Calculated properties

Q: What does RPBE//r2SCAN+rVV10 give for the reaction Ba* + 2 F* + Si(CH3)3(OCH3)(g) → Ba vacancy + BaF(OCH3)(g) + SiF(CH3)3(g) at a top Ba atom (originally bonded to 7 F) on BaF2(111) (1.48 nm² cell) (remark: r2SCAN+rVV10 missed its lab check on which materials etch)?
A: The overall reaction energy per atom removed is 4.45 eV.

Task: estimate the r2SCAN+rVV10 result for ZrO2 (polar orthorhombic, No. 29) doped with La on 6.25% of cation sites and Cl on 3.12% of anion sites (stress-free, one quasi-random Zr30La2O62Cl2 cell).
Answer: mean Born effective charge of La 4.35 e, mean Born effective charge of Zr 5.35 e, mean Born effective charge of O -2.69 e and mean Born effective charge of Cl -1.19 e

Q: What does r²SCAN give for the Ta_Hf–La_Zr complex in HfO4Zr (Pc) (polar orthorhombic phase, Hf and Zr in alternate (001) planes, charge 0) (remark: such values missed their lab check)?
A: The initial-state O 1s binding-energy shift from the perfect crystal (one atom 3.1 Å from the defect's centre) is -0.06 eV, the initial-state O 1s binding-energy shift from the perfect crystal (one atom 3.2 Å from the defect's centre) is -0.32 eV, the initial-state O 1s binding-energy shift from the perfect crystal (one atom 3.4 Å from the defect's centre) is 0.15 eV, the initial-state O 1s binding-energy shift from the perfect crystal (one atom 3.5 Å from the defect's centre) is -0.27 eV, the initial-state O 1s binding-energy shift from the perfect crystal (one atom 3.7 Å from the defect's centre) is 0.17 eV and the initial-state O 1s binding-energy shift from the perfect crystal (one atom 3.8 Å from the defect's centre) is 0.42 eV.

Q: What does PBEsol give for a single Mg adatom at a close-packed step of Cu(100) (remark: the same calculation in r2SCAN+rVV10 missed its lab check on metal adatoms)?
A: The adsorption energy at the step's foot, from the free atom (negative if bound) is -2.449 eV.

Task: estimate the RPBE result for the Σ13 (431)[-111] symmetric tilt grain boundary in bcc Mo (pulled along its normal at 0 K with the lateral lattice held, 40-site bicrystal 2.7 Å across at its narrowest with boundaries 13 Å apart, 450 eV cutoff, strain counted from the clean bicrystal's length, tension positive) (remark: not fully relaxed).
Answer: normal stress (at 14.25% strain) 17.0 GPa and normal stress (at 15% strain) 15.5 GPa

Q: What does r2SCAN ΔSCF give for an In atom (neighbours O at 2.04, 2.11, 2.23, 2.23 and 2.36 Å; H at 1.78 Å; nearest metal Ga at 3.09 Å; 1.78 Å from the defect) at interstitial H (charge -1; as H on metal; nearest metals In at 1.8 Å, In at 2.2 Å, Zn at 2.8 Å, In at 3.2 Å and Ga at 3.4 Å) in amorphous 3:2:1 indium-gallium-zinc oxide (remark: not checked against measurements; a learned potential made the glass; usually not the lowest form at this charge; without the cell's charged background, about 0.2 eV higher per unit of positive charge)?
A: The core-level In 3d binding-energy shift (relative to its element's mean in the defect-free film) is -0.79 eV.

Q: What does HSE06 ΔSCF give for a Si atom (bonded to 1 B at 2.08 Å and 3 Si at 2.38 to 2.46 Å; bonded to the added B; 1.6 Å into the Si from the Si/SiO2 interface at the channel's lower face) at a Si dangling bond (backed by two Si and one O) with B in place of the Si (charge 0; 1.0 Å into the Si from the Si/SiO2 interface at the channel's lower face) in a stack of La-doped HfO2/SiO2/Si(001) (remark: atoms' shifts narrowly missed their lab check; one small model of the interface; the frozen core made Si's shifts 12% too large in test molecules)?
A: The core-level Si 2p binding-energy shift (relative to the same atom without the defect) is -0.04 eV.

Q: What does r2SCAN + transition-state theory with a kT/h prefactor give for a regular Si-O bond near the HfO2/Si(001) interface (0.4 Å into the Si from interface 1, the upper (001) face of Si against HfO2, total charge 0, reaction: Si-O + H2O → Si-OH + H-O) (remark: one path at one site in one model; the bonds that change differ from those named; not checked against measurements)?
A: The log10 of the zero-point-corrected forward rate per second (at 125 °C) is -4.9, the log10 of the zero-point-corrected forward rate per second (at 400 °C) is 2.6, the log10 of the zero-point-corrected reverse rate per second (at 125 °C) is 3.5 and the log10 of the zero-point-corrected reverse rate per second (at 400 °C) is 7.6.

Task: estimate the RPBE//r2SCAN+rVV10 result for the reaction N(surface) + 3 HBr(g) → 3 Br(surface) + NH3(g) on GaN(10-10), starting from the clean surface, with 4.1 N per nm² each exchanged for 3 Br (0.99 nm² cell) (remark: not checked against measurements; a rebuilt layer, which a real surface needn't reach).
Answer: mean reaction energy (from zero up to this coverage) -2.49 eV and mean reaction energy (from 3.0 per nm² up to this coverage) -1.83 eV

Q: What does rev-vdW-DF2//r2SCAN+rVV10 give for EtOH adsorbed on bare diamond(100), with symmetric dimers (2×1) (coverage 0.99 per nm², intact) (remark: the same calculation in r2SCAN+rVV10 missed its lab check; at best metastable, as a reacted form is lower in r2SCAN+rVV10)?
A: The adsorption energy (negative if bound) is -0.39 eV.

Q: What does ωB97M-V//ωB97X-D3(BJ) give for gaseous LaCl(NHtBu) (name: (tert-butylamido)chlorolanthanum) (remark: not checked against measurements)?
A: The adiabatic electron affinity (the anion is rearranged) is 0.91 eV.

Q: What does LAK on r2SCAN+rVV10 geometries give for N-doped 2H-MoS2 (P63/mmc) with 2.08% of S sites substituted (7.7×10²⁰ cm⁻³) (bulk layered crystal, periodic array of neutral dopants, at the undoped r2SCAN+rVV10 lattice, no spin-orbit coupling) (remark: not checked against measurements; the mass is rough, as the band is strongly mixed)?
A: The band velocity relative to the undoped band's (corrected for the array's band folding, at the Fermi surface) is 0.87.

Task: estimate the rev-vdW-DF2 result for an ordered monolayer of the phosphonic acid C10H6F17O3P (R-PO(OH)2 → RPO3H* + H*, R = 1H,1H,2H,2H-perfluorodecyl, H* on a surface anion) on bare monoclinic ZrO2(001) (3.73 molecules per nm², 1 per cell) (remark: this kind of calculation missed its lab check; such tilts were far too large).
Answer: tilt of the tails from the surface normal 23 degrees

Task: estimate the harmonic transition-state theory on RPBE//rev-vdW-DF2 result for the reaction Ni(tmeda)Cl* → Ni(tmeda)* + Cl* on Ni/Si-terminated NiSi(010) (axes b < a < c) (tmeda: tetramethylethylenediamine) (remark: may include a sideways shift of the top layer, which this method favours; only an estimate, as no saddle converged).
Answer: log10 of the forward rate constant in s⁻¹ (200 °C) 11.8, log10 of the forward rate constant in s⁻¹ (300 °C) 11.9, log10 of the forward rate constant in s⁻¹ (400 °C) 12.0 and log10 of the backward rate constant in s⁻¹ (300 °C, per site at unit coverages) 9.2

Q: What does LAK on r2SCAN geometries give for an In atom (neighbours O at 2.12, 2.13, 2.13 and 2.16 Å; H at 1.78 Å; nearest metal Zn at 3.03 Å; 1.78 Å from the defect) at an O vacancy holding one H (charge -1; as H on metal; the missing O was bonded to 3 In; nearest metals In at 1.9 Å, In at 2.0 Å, In at 2.7 Å, Zn at 3.0 Å and Zn at 3.1 Å) in amorphous In-Zn oxide (In:Zn = 2:1) (remark: such values missed their lab check, which had only other elements; a learned potential made the glass; it may ionize in a larger cell; metals trap two of the electrons, and in HSE06 such forms are almost never as stable as charge +1)?
A: The quadrupole coupling C_Q of ¹¹⁵In is -154 MHz and the field-gradient asymmetry η is 0.65.

Task: estimate the r²SCAN result for Cr diffusion by exchange with a vacancy in orthorhombic CMo2 (Pbcn) (on Mo's site, paired with a vacancy of Mo, axes a < c < b) (remark: not checked against measurements; activation energies built on it missed their lab check).
Answer: migration barrier (along [100]) 2.61 eV, upper bound on the migration barrier (within the (010) plane) 2.65 eV, upper bound on the migration barrier (in all three dimensions) 2.68 eV and top of the highest hop in which the guest moves (above the lowest guest-vacancy pair) 2.17 eV